formula & space group & case & method & remark & result \\
\hline
Sc2Y2GaN5 & R-3m, No. 166 & - & HSE06 & - & enthalpy of formation -1.49 eV/atom \\
Ga2Al2PAs3 & P3m1, No. 156 & +2% uniaxial strain along [0001] & r2SCAN & - & reciprocal of the direction-averaged inverse hole effective mass 0.223 m0; energy difference ΔE with respect to the unstrained lattice 4.277 meV atom⁻¹; σ (uniaxial, tension positive) 3.066 GPa \\
TaNb4N5 & R-3m, No. 166 & at 6 GPa & r2SCAN & - & length of lattice vector a 3.102 Å; lattice parameter c 37.95 Å; theoretical density 9.807 g/cm³; ⟨d_NN⟩ 2.183 Å; shortest center-to-vertex distance in the Ta coordination polyhedron 2.164 Å; longest Ta bond length in the first coordination shell 2.164 Å \\
Si7GeSn6 & Imm2, No. 44 & at 4 GPa & MACE-MPA-0 (machine-learned potential) & - & volume 25.1 Å^3/atom \\
CaLaAu2Pb2 & P-3m1, No. 164 & - & MACE-MPA-0 (machine-learned potential) & - & enthalpy of formation -0.60 eV/atom \\
tetragonal perovskite SrHfO3 & - & +1.5% uniaxial strain along [110] & HSE06+BSE & - & E_b^exc of the direct-exciton ground state 0.536 eV; real part of the complex refractive index at 589 nm with excitonic effects 2.132 \\
AgCuHgGeSe4 & Ama2 & - & PBEsol & - & volume 24.5 Å^3/atom \\
MoMnAs & P4/nmm & - & EV93 & - & net magnetization 0.00 Bohr magnetons per atom \\
Sn2Zn2TeSSe2 & P3m1, No. 156 & - & optPBE-vdW & - & enthalpy of formation -0.41 eV/atom \\
MgCr3VS8 & R3m, No. 160 & - & HSE06 & - & max. atomic spin moment m_s 3.018 Bohr magnetons \\
NdIrSb & I41md, No. 109 & at 3 GPa & PBEsol & - & theoretical density 11.12 g/cm³; ⟨d_NN⟩ 2.719 Å; shortest center-to-vertex distance in the Ir coordination polyhedron 2.557 Å; longest Ir bond length in the first coordination shell 2.576 Å; relative volume change -2.694 % \\
Sr3Li2Fe2O5Se2 & I4/mmm, No. 139 & - & PBEsol & - & net magnetization 0.56 Bohr magnetons per atom \\
WMn2InB4 & Pmmm & - & HISS & - & net magnetization 0.74 Bohr magnetons per atom \\
Mn2Co2Al7 & C2/m, No. 12 & - & BEEF-vdW & - & density of states within about 0.4 eV of the Fermi energy 0.613 states/eV per atom; spin polarisation near the Fermi level -7.29 %; max. atomic spin moment m_s 1.800 Bohr magnetons \\
RbNa2Bi & Pmmn, No. 59 & - & PBEsol & - & arithmetic mean of the Voigt and Reuss shear moduli 6.60 GPa; isotropic Young's modulus in the Voigt–Reuss–Hill (VRH) scheme 16.65 GPa; energy per atom referenced to the Fm-3m structure 4.37 meV atom⁻¹; Poisson's ratio (Voigt–Reuss–Hill average) 0.261; longitudinal acoustic velocity (polycrystalline average) 2.327 km s⁻¹; isotropic aggregate V_S 1.324 km s⁻¹ \\
Bi2TeO6 & Cmce, No. 64 & - & r2SCAN50 & - & theoretical E_g 5.75 eV \\
UAgAl & P63/mmc, No. 194 & - & PBEsol & - & compression modulus 107 GPa \\
SrLaAsSe & C2, No. 5 & - & PBEsol & - & theoretical E_g 0.17 eV \\
Hf2CN & P4/mmm & - & PBEsol & - & density of states within about 0.4 eV of the Fermi energy 0.207 states/eV per atom; relative energy E_rel (reference: Pmm2 ordering) -1.468 meV atom⁻¹ \\
Ta5Mn4Fe & P4/mmm & - & PBEsol & - & density of states within about 0.2 eV of the Fermi energy 0.406 states/eV per atom; spin polarisation near the Fermi level 38.94 %; arithmetic mean of the Voigt and Reuss shear moduli 106.8 GPa; isotropic Young's modulus in the Voigt–Reuss–Hill (VRH) scheme 281.2 GPa; C11 470.0 GPa; C12 145.9 GPa \\
CuZrF6 & I4/m, No. 87 & - & r2SCAN+D3(BJ) & - & volume 15.5 Å^3/atom \\
MnFe6Co & Pmm2, No. 25 & - & PET-OMat-S (machine-learned potential) & - & enthalpy of formation 0.01 eV/atom \\
Sr4MgO5 & I4/m, No. 87 & - & MACE-MPA-0 (machine-learned potential) & - & C44 56.44 GPa; Poisson's ratio (Voigt–Reuss–Hill average) 0.224; longitudinal acoustic velocity (polycrystalline average) 5.905 km s⁻¹; isotropic aggregate V_S 3.522 km s⁻¹; Debye temperature Θ_D from the average sound velocity 459.4 K \\
FeCo2Al4 & I4/mmm, No. 139 & - & SCAN & doubtful & theoretical E_g 0.00 eV \\
GeAs4STe6 & P-3m1, No. 164 & +1.5% biaxial strain in the (0001) plane, other dimensions held & rev-vdW-DF2 & - & energy difference ΔE with respect to the unstrained lattice 4.326 meV atom⁻¹; average of the two in-plane principal stresses (tension taken as positive) 1.693 GPa \\
Sr6LiMgIn4 & C2/m, No. 12 & - & r2SCAN & - & volume 34.3 Å^3/atom \\
Cr6N & P-31m & - & PBEsol & - & enthalpy of formation -0.06 eV/atom \\
Ba2SrRu3O9 & R-3m, No. 166 & - & CHGNet 0.3.0 (machine-learned potential) & - & volume 14.1 Å^3/atom \\
Cu2HgZrS2Te2 & C2, No. 5 & - & PET-OMat-S (machine-learned potential) & - & compression modulus 52 GPa \\
DyRbSe2 & R-3m & - & PBEsol & - & net magnetization 1.25 Bohr magnetons per atom \\
Ca6Si2NF & Fm-3m, No. 225 & - & PET-MAD-S 1.6 (machine-learned potential) & - & longitudinal acoustic velocity (polycrystalline average) 6.644 km s⁻¹; isotropic aggregate V_S 4.256 km s⁻¹; Debye temperature Θ_D from the average sound velocity 499.9 K \\
HfAgSi2 & P4/nmm, No. 129 & - & SevenNet-l3i5 (machine-learned potential) & - & volume 17.1 Å^3/atom \\